Compound	Space group	System	Functional	Remark	Result
beta-trisilicon tetranitride	P63/m	antisite nitrogen on the silicon sublattice, -2 charge state, S = 1/2, symmetry close to C1	HSE06	-	net spin on all the N atoms 0.93 electrons; net spin on all the Si atoms 0.07 electrons
sinoite (disilicon dinitride oxide)	-	nitrogen vacancy, +2 charge state, S = 1/2, symmetry close to C1	r2SCAN on HSE06 geometries	this charge is never the stable one	net spin on all the N atoms 0.25 electrons; net spin on all the O atoms 0.09 electrons; net spin on all the Si atoms 0.66 electrons
ZnO (zinc monoxide)	-	nitrogen–vacancy defect pair (N(O)–V(O)), +2 charge state, S = 1/2, symmetry close to Cs	DD-PBE0 on HSE06 geometries	-	net spin on all the N atoms 0.68 electrons; net spin on all the O atoms 0.19 electrons; net spin on all the Zn atoms 0.13 electrons